DFT results

r2SCAN meta-GGA run on Ag6Ga (R-3m) finished: L* = 91, CIELAB a* = 2, b* coordinate in CIELAB colour space = 15, C*ab = 15
r2SCAN meta-GGA run on Zr3Pd4 (R-3, #148) finished: L* = 73, CIELAB a* = 5, b* coordinate in CIELAB colour space = 2, C*ab = 5
r2SCAN meta-GGA run on Sc4Ga2Al5 (P2/m, #10) finished: L* = 78, CIELAB a* = 0.00, b* coordinate in CIELAB colour space = -1, C*ab = 1
r2SCAN meta-GGA run on CaGaSi (P6_3/mmc, #194) finished: L* = 71, CIELAB a* = -5, b* coordinate in CIELAB colour space = -2, C*ab = 5
r2SCAN meta-GGA run on Pd3Bi2S2 (C2/m) finished: L* = 76, CIELAB a* = 2, b* coordinate in CIELAB colour space = 0.00, C*ab = 2
r2SCAN meta-GGA run on Ca2Pt2GaGe3 (Cm) finished: L* = 74, CIELAB a* = -2, b* coordinate in CIELAB colour space = 1, C*ab = 2
r2SCAN meta-GGA run on ScCu4Zn2Al (R-3m, #166) finished: L* = 80, CIELAB a* = 1, b* coordinate in CIELAB colour space = 1, C*ab = 2
r2SCAN meta-GGA run on BaCaGa2 (Pnma) finished: L* = 80, CIELAB a* = -7, b* coordinate in CIELAB colour space = 9, C*ab = 12
r2SCAN meta-GGA run on Hf4GeSe5 (C2/m, #12) finished: L* = 66, CIELAB a* = 3, b* coordinate in CIELAB colour space = 0.00, C*ab = 3
r2SCAN meta-GGA run on CaNi4Ge2 (P4_2/mnm, #136) finished: L* = 80, CIELAB a* = 2, b* coordinate in CIELAB colour space = 4, C*ab = 4
r2SCAN meta-GGA run on ZrTa4Nb5 (P4/mmm, #123) finished: L* = 74, CIELAB a* = 8, b* coordinate in CIELAB colour space = -1, C*ab = 8
r2SCAN meta-GGA run on Ca6Ag5In (Cmmm, #65) finished: L* = 81, CIELAB a* = 1, b* coordinate in CIELAB colour space = 16, C*ab = 16
r2SCAN meta-GGA run on La2Ir4Ge3As (P-4m2) finished: L* = 73, CIELAB a* = 1, b* coordinate in CIELAB colour space = 2, C*ab = 2
r2SCAN meta-GGA run on Ni5Cu3Zn3 (P1) finished: L* = 81, CIELAB a* = 1, b* coordinate in CIELAB colour space = 4, C*ab = 4
r2SCAN meta-GGA run on BaLa2Ru (R3m, #160) finished: L* = 77, CIELAB a* = 0.00, b* coordinate in CIELAB colour space = 0.00, C*ab = 0.00
r2SCAN meta-GGA run on SrScPd2 (P4/mmm, #123) finished: L* = 79, CIELAB a* = 1, b* coordinate in CIELAB colour space = 16, C*ab = 16
r2SCAN meta-GGA run on La2YHfN4 (P2/m, #10) finished: L* = 53, CIELAB a* = -4, b* coordinate in CIELAB colour space = -5, C*ab = 7
r2SCAN meta-GGA run on PuNi2Si2 (I4/mmm, #139) finished: L* = 70, CIELAB a* = 3, b* coordinate in CIELAB colour space = 1, C*ab = 3
r2SCAN meta-GGA run on Hf5Co4 (C2/m, #12) finished: L* = 81, CIELAB a* = -1, b* coordinate in CIELAB colour space = 3, C*ab = 3
r2SCAN meta-GGA run on Ba2PdAg3Sn4 (P-4m2, #115) finished: L* = 75, CIELAB a* = 13, b* coordinate in CIELAB colour space = 8, C*ab = 16
r2SCAN meta-GGA run on Y2Pt8Sb (Amm2, #38) finished: L* = 80, CIELAB a* = 1, b* coordinate in CIELAB colour space = 5, C*ab = 5
r2SCAN meta-GGA run on Y5Au4In (P4/mmm, #123) finished: L* = 73, CIELAB a* = 3, b* coordinate in CIELAB colour space = 4, C*ab = 5
r2SCAN meta-GGA run on SrPd2Al9 (P6/mmm, #191) finished: L* = 85, CIELAB a* = -1, b* coordinate in CIELAB colour space = -1, C*ab = 1
r2SCAN meta-GGA run on CaMg9Pt2 (I4_1/amd, #141) finished: L* = 89, CIELAB a* = -1, b* coordinate in CIELAB colour space = 6, C*ab = 6